Calculated properties

Q: What does rVV10 give for OsFeC<sub>8</sub>O<sub>8</sub> (space group C2/m, No. 12) (remark: doubtful)?
A: The average electron effective mass is 2.07 m_e.

Q: What does hybrid DFT (HSE06) give for VGeO<sub>4</sub> (space group I-4, No. 82) (uniaxial strain ∥ [001]: -2%)?
A: The cell parameter a is 5.255 angstrom, the unit cell dimension c is 7.971 angstrom, the ρ<sub>calc</sub> is 2.830 g cm⁻³, the ⟨d<sub>NN</sub>⟩ is 1.748 angstrom, the minimum first-shell distance around Ge is 1.743 angstrom and the longest Ge bond length in the first coordination shell is 1.743 angstrom.

Q: What does DFT (PBEsol) give for Ga<sub>3</sub>In<sub>3</sub>Lu<sub>2</sub>N<sub>8</sub> (space group P3m1, No. 156) (fixed Sc<sub>2</sub>In<sub>3</sub>Ga<sub>3</sub>N<sub>8</sub> cell) (remark: without LO-TO splitting)?
A: The top zone-centre optical mode is 717 cm⁻¹.

Q: What does hybrid DFT (HSE06) give for Al<sub>4</sub>Ga<sub>3</sub>ZnY<sub>2</sub> (space group P-4m2, No. 115)?
A: The density of states N(E) averaged over approximately E<sub>F</sub> ± 0.2 eV is 0.367 states/eV per atom.